Calculated properties

compound	space group	method	remark	highest Γ-point phonon frequency [cm⁻¹]
Cd$_2$P$_2$Ra	P$\bar{3}$m1	DFT-HSE06	without LO-TO splitting	260